formula & space group & functional & remark & result \\
\hline
CoPt2O6 & P-31m & r2SCAN & - & ⟨μ_spin(Co)⟩ including induced moments 4.99 Bohr magnetons \\
V4Cr3Al & P4/mmm & r2SCAN & - & ⟨μ_spin(V)⟩ including induced moments 1.01 Bohr magnetons \\
olivine iron phosphate & - & r2SCAN+U & - & ⟨μ_spin(Fe)⟩ including induced moments 5 Bohr magnetons \\
Sr6MnIn(BO3)6 & P-1 & r2SCAN+U & - & ⟨μ_spin(Mn)⟩ including induced moments 4 Bohr magnetons \\
Rb2ZnMnF6 & Fm-3m & r2SCAN+U & - & ⟨μ_spin(Mn)⟩ including induced moments 5 Bohr magnetons \\
Ca2TiVO6 & C2/m & r2SCAN+U & - & ⟨μ_spin(V)⟩ including induced moments 1 Bohr magnetons \\
Fr2NaMoCl6 & Fm-3m & r2SCAN+U+rVV10 & - & ⟨μ_spin(Mo)⟩ including induced moments 3 Bohr magnetons \\
Li5TcO5 & C2/m & r2SCAN & With all its spins parallel, the crystal lies 45 meV per spin above this order in r2SCAN, which is far less than in the model. So its spins don't follow the model, and none of these values can be relied on & ⟨μ_spin(Tc)⟩ including induced moments 1.72 Bohr magnetons \\
CaV2O4 & Fddd & r2SCAN+U & - & ⟨μ_spin(V)⟩ including induced moments 2 Bohr magnetons \\
NaGeWO5 & C2/c & r2SCAN+U & - & ⟨μ_spin(W)⟩ including induced moments 1 Bohr magnetons \\
MnSnF6 & R-3 & r2SCAN+U & - & ⟨μ_spin(Mn)⟩ including induced moments 5 Bohr magnetons \\
CaZnMn(AsO4)2(OH)·H2O & P1 & r2SCAN+U & - & ⟨μ_spin(Mn)⟩ including induced moments 4 Bohr magnetons \\
CrIr2Pd & R-3m & r2SCAN & - & ⟨μ_spin(Cr)⟩ including induced moments 1.63 Bohr magnetons \\
FrCoTaO2F4 & C2 & r2SCAN+U & - & ⟨μ_spin(Co)⟩ including induced moments 3 Bohr magnetons \\
RbMgFe2Cl8 & C2/m & r2SCAN & - & ⟨μ_spin(Fe)⟩ including induced moments 4.49 Bohr magnetons \\
Cs3Sc2ZrTe6 & C2/m & r2SCAN & - & ⟨μ_spin(Zr)⟩ including induced moments 0.49 Bohr magnetons \\
KMg4Mn6O15 & Im-3m & r2SCAN & - & ⟨μ_spin(Mn)⟩ including induced moments 3.49 Bohr magnetons \\
MnThSe3 & Cmcm & r2SCAN & - & ⟨μ_spin(Mn)⟩ including induced moments 4.94 Bohr magnetons \\
Ba3SrRh2O9 & P-3m1 & r2SCAN & - & ⟨μ_spin(Rh)⟩ including induced moments 1.99 Bohr magnetons \\
Cu2FeGeS4 & Pmn2_1 & r2SCAN & - & ⟨μ_spin(Fe)⟩ including induced moments 4 Bohr magnetons \\